Compound	Space group	Case	Functional	Remark	Average electron effective mass [m_e]	expt.
GeSn2N4	P21/m	+5.4% shear strain between [100] and [010]	r2SCAN+D3(BJ)	-	0.15	-
BaSiF6	P2/m	-	r2SCAN	-	0.55	-
ScCs3Cl6	Fm-3m	-	BLYP	doubtful	2.83	-
SnGe3Se3Te	Pm	+3.6% shear strain between [100] and [010]	LDA	doubtful: the gap is so narrow that the bands may be inverted	0.26	-
alpha-quartz germanium oxide	P3_221	-	TASK	-	0.48	-
HfMgSi2O7	C2	ε_biax = +1.2% in the (010) plane	PBEsol	-	0.57	-
wurtzite aluminium phosphide	P6_3mc	-	PBEsol	-	0.32	-
LiAlS2 (lithium aluminum disulfide)	P3m1	-	PBE	-	0.27	-
SiO2 (silicon dioxide)	Ima2	ε_biax = +0.8% in the (001) plane	GLLB-SC	-	0.66	SiO2 (amorphous): electron mass = 0.5 m_e (film, tunnelling effective mass, thermally grown thin oxide, Fowler-Nordheim tunnelling)
Al2GaSbAs2	I-4m2	at 2 gigapascals	r2SCAN+D3(BJ)	-	0.36	-
ordered Ge0.25Si0.75O2	C2	ε_biax = -1% in the (001) plane	GLLB-SC	-	0.71	-
ZrGeO4 (zirconium germanate)	I-4m2	-	PBE	-	0.61	-
Al2YLuO6	P4/mmm	at 6 gigapascals	PBEsol	-	0.44	-
ordered LiCl0.5I0.5	Amm2	with the lattice vectors of In2ClI	LDA	-	0.38	-
ordered In1.5Ga0.5O3	R3	-	r2SCAN	-	0.18	-
BaSr2MgGe2O8	P-3m1	-	r2SCAN	-	0.41	-
gamma-Zn3P2O8	-	uniaxial [010] strain of -1%	PBEsol	-	0.43	-
Rb12IClBr10	C2/m	at 3 gigapascals	AM05	-	0.31	-
ordered Ge0.5Si0.5C	P-4m2	ε_biax = -2.25% in the (001) plane, all other strains zero	LDA	-	0.30	-
GeSi5C6	P3m1	-	PBE	-	0.44	-
ordered Ge0.5Si0.5O2	Cc	ε_biax = +2% in the (100) plane	BLYP	-	0.54	-
Mg4PbSiO8	F-43m	-	PBEsol	-	0.24	-
NbBiLi2O6	R3	ε_biax = -1.5% in the (0001) plane	PBEsol	-	0.76	-
Ga3AlO6	Cm	+1.6% uniaxial strain along [010], other dimensions held	PBE	-	0.26	-